Calculations on ScGaAl2N4 (space group Cmmm) (+2.4% uniaxial strain along [100]) with TM yield a cell volume per atom of 9.6 Å3/atom. With AM05, we obtain for BeBaSbH (space group P3m1, #156) a formation energy of -0.60 eV atom⁻¹. With rVV10, we obtain for HfSe3 (space group P21/m) a lowest zone-centre optic mode frequency (negative when imaginary) of 43.02 cm⁻¹. Calculations on AuYOSe (space group Cmme, #67) with r2SCAN meta-GGA yield an effective mass of electrons of 0.74 m₀. Calculations on Sn₃Ag₂Sr (space group P6/mmm, #191) with MS-PBEl yield a formation energy of -0.28 eV atom⁻¹. Calculations on GaTlCu₂Se₄ (space group I-4, #82) with DFT-LDA yield a cell volume per atom of 22.6 Å3/atom. Calculations on SnBaLi₂O₄ (space group I-42m, #121) with DFT (PBEsol) yield a lowest zone-centre optic mode frequency (negative when imaginary) of 131.7 cm⁻¹, a direction-averaged optical dielectric constant of 3.805, a direction-averaged n(0) of 1.951 and a ne − no of 0.043. With HSE06 hybrid DFT, we obtain for CdZn₂LaMg (space group I-4m2, #119) (constrained to the MgLaZn₂In lattice) a DOS near EF (about ±0.2 eV) of 0.733 states/eV per atom. With PBEsol+D3(BJ), we obtain for hexagonal zinc telluride (space group P6₃mc, #186) (ε_biax = +2% in the (11-20) plane) a lowest zone-centre optic mode frequency (negative when imaginary) of 30.89 cm⁻¹. With r2SCAN meta-GGA, we obtain for TiTa4Mo (space group C2/m) (+1.5% uniaxial strain along [100], other dimensions held) (remark: without LO-TO splitting) a highest phonon wavenumber at q = 0 (without LO–TO splitting) of 238 cm⁻¹. Calculations on Os₃As₂ (space group P-3m1, #164) (sheared by +4.5% between the [0001] and [11-20] axes) with DFT (PBEsol) yield a lowest zone-centre optic mode frequency (negative when imaginary) of 85.25 cm⁻¹. Calculations on AlIn₂Sc (space group P4/mmm, #123) with PET-OMAD-S (machine-learned potential) yield a formation energy of -0.36 eV atom⁻¹. With HSE06+D3(BJ), we obtain for Sb3AsO4F4 (space group P1) a cell volume per atom of 16.9 Å3/atom. With rVV10, we obtain for Ti₂VS₃Se₃ (space group P3m1, #156) an elastic constant C13 of 16.12 GPa, an elastic constant C33 of 46.42 GPa, an elastic constant C44 of 13.45 GPa, a maximum local spin moment of 0.870 μB and an isotropic Poisson ratio (VRH) of 0.238. With DFT-LDA, we obtain for Fe₃VZr₂ (space group R-3m, #166) (remark: doubtful: it relaxed to a cell whose proportions differ from the given one's by over 8%) a calculated energy band gap of 0.00 eV. Calculations on Hg₃S₂Se (space group P31m, #157) with DFT-LDA (remark: doubtful: it includes the strain energy of another functional's geometry) yield a formation energy of -0.23 eV atom⁻¹.